Computed values

According to r2SCAN, LuGa2 (Imma) has a number of 4p electrons per gallium atom in filled states of 2.2 and an occupied Ga 4p band centre relative to EF of -3.42 eV. According to r2SCAN, Cu2Y2Ge3 (Cmcm, no. 63) has an interband part of Im ε(ω) at a photon energy of 0.5 eV of 33, an interband part of Im ε(ω) at a photon energy of 0.75 eV of 30, an interband part of Im ε(ω) at a photon energy of 1 eV of 23, an interband part of Im ε(ω) at a photon energy of 1.25 eV of 19, an interband part of Im ε(ω) at a photon energy of 1.5 eV of 22 and an interband part of Im ε(ω) at a photon energy of 2 eV of 19. According to r2SCAN, PtU2C2 (I4/mmm, no. 139) has a bulk modulus B of 159 GPa. According to r2SCAN, Al8ScLa3 (P3m1, no. 156) has an average Bader charge of La of 1.06 e, an average Bader charge of Sc of 1.38 e and an average Bader charge of Al of -0.57 e. According to r²SCAN shifted to the HSE06 gap+SOC, C4H20I8N2O4Sb2 (P21/c, no. 14) has a refractive index n (λ → ∞) of 2.29, an ε∞ of 5.22, a refractive index at 589 nm of 2.62, a static electronic birefringence of 0.036, a birefringence (λ = 589 nm) of 0.052 and a photon energy at which the direct absorption coefficient reaches 1 μm⁻¹ of 2.35 eV. According to r²SCAN+rVV10, Na3UGe2Se6 (C2/m) has a ΔEf of -1.02 eV per atom. At the r2SCAN level, IrRh2Mg (Imm2, no. 44) shows a density of states at the Fermi level of 0.56 per eV per atom. At the r2SCAN level, Ru3NiHf4 (Pmmm, no. 47) shows a net spin moment of 0.00 μB per atom. At the r²SCAN+rVV10 level, Ba2Rh3Bi4 (Fmmm) shows a number of 5p electrons per barium atom in filled states of 6.0, an occupied Ba 5p band centre relative to EF of -13.98 eV, a number of 4d electrons per rhodium atom in filled states of 8.5, an occupied Rh 4d band centre relative to EF of -2.31 eV, a number of 6s electrons per bismuth atom in filled states of 1.8 and an occupied Bi 6s band centre relative to EF of -11.15 eV. According to r²SCAN+rVV10, ZrCdCs2S4 (Fddd, no. 70) has a mean atoms-in-molecules (AIM) basin volume for Cs of 40.3 Å^3, a mean atoms-in-molecules (AIM) basin volume for Cd of 20.7 Å^3, a mean atoms-in-molecules (AIM) basin volume for Zr of 14.5 Å^3 and a mean atoms-in-molecules (AIM) basin volume for S of 37.9 Å^3. At the r2SCAN level, AlV2Nb (P4/mmm, no. 123) shows a computed band gap of 0.00 eV. According to HSE06, BiZnSr3 (C2/m, no. 12) has a computed band gap of 0.00 eV. According to r2SCAN, Sn2PdMg6 (P-62m, no. 189) has a reflectivity (450 nm) of 66 %, a reflectivity (550 nm) of 71 %, a reflectivity (633 nm) of 70 % and a reflectivity (650 nm) of 69 %. According to r2SCAN, Ga5PdY3 (P-62m, no. 189) has a density of states at the Fermi level of 0.26 per eV per atom. According to r2SCAN, Mg3Ni2Ag (P4/mmm) has a lightness (L*) of 80, an a* of 5, a CIELAB yellow-blue coordinate b* of -4 and a C*ab of 6. At the r2SCAN level, GaZn2AgSe4 (I-42m, no. 121) shows an elastic stiffness constant C11 of 83.3 GPa, an elastic stiffness constant C12 of 51.6 GPa, an elastic stiffness constant C13 of 52.0 GPa, an elastic stiffness constant C33 of 79.2 GPa, an elastic stiffness constant C44 of 32.3 GPa and an elastic stiffness constant C66 of 33.5 GPa.